We ran r2SCAN+rVV10 with HSE06 band edges on Bi2GeO5(100)/trigonal Si3N4(10-10) (remark: this method missed its lab check) and found that its band offset CBM(Bi2GeO5) − CBM(Si3N4) is -3.55 eV.

When CaMnPd6 (P4/mmm, tetragonal) is calculated with r2SCAN with spin–orbit coupling, the μ_orb of Mn (spins ∥ c) is 0.013 μB and the orbital magnetic moment of manganese with spins along the a axis is 0.013 μB.

When the 197Au Mössbauer effect in RaAu2F8 (I-4, tetragonal) is calculated with DFT-r2SCAN, the gold quadrupole splitting Δ is -1.71 mm/s, the EFG Vzz (Au) is -16.1 ×10²¹ V/m² and the Au quadrupolar asymmetry parameter ηQ is 0.16.

When Ca4PtBi (C2/c, monoclinic) is calculated with DFT-r2SCAN, the EFG Vzz (Pt) is -7.08 ×10²¹ V/m² and the Pt quadrupolar asymmetry parameter ηQ is 0.84.

When LuIrH3 (Cmcm, orthorhombic) is calculated with DFT-r2SCAN, the EFG Vzz (Ir) is 21.3 ×10²¹ V/m² and the Ir quadrupolar asymmetry parameter ηQ is 0.04.

When CaPtAl4Ge2 (R-3m, rhombohedral) is calculated with DFT-r2SCAN, the EFG Vzz (Pt) is -18.6 ×10²¹ V/m² and the Pt quadrupolar asymmetry parameter ηQ is 0.00.

When Ti2VIr (P4/mmm, tetragonal) is calculated with r2SCAN with spin–orbit coupling, the μ_orb of Ir (spins ∥ c) is -0.007 μB.

When K2CrH5 (P4/mmm, tetragonal) is calculated with r2SCAN with spin–orbit coupling, the magnetocrystalline anisotropy K is -0.039 MJ/m³ and the magnetocrystalline anisotropy energy is -0.031 meV per magnetic atom.

We ran r2SCAN with HSE06 band edges on F at the N position in wurtzite GaN (P63mc, hexagonal) (at the defect's most favorable μ limit) (remark: further charges may be stable) and found that its formation energy with the Fermi level at midgap is 1.07 eV.

When CePd2Ge2 (I4/mmm, tetragonal) is calculated with DFT-r2SCAN, the rms atomic displacement of cerium per Cartesian direction at 298 K is 0.084 Å, the rms atomic displacement of palladium per Cartesian direction at 298 K is 0.109 Å and the rms atomic displacement of germanium per Cartesian direction at 298 K is 0.096 Å.

When F at the Te position in arsenopyrite-type RuSbTe is calculated with DFT-HSE06, the (+1/0) level relative to the valence band maximum is 0.24 eV, the (+1/0) level's depth below the conduction band minimum is 0.82 eV, the (0/-1) level relative to the valence band maximum is 0.29 eV and the (0/-1) level's depth below the conduction band minimum is 0.77 eV.

When Se on Al's site in amorphous LaAlO3 (mean over sites) is calculated with DFT-HSE06 (remark: this method failed its lab check; a learned potential made the glass; only 2 of 6 sites gave a value), the effective correlation energy U for charge state +2 is -1.01 eV and the effective correlation energy U for charge state +1 is 3.09 eV.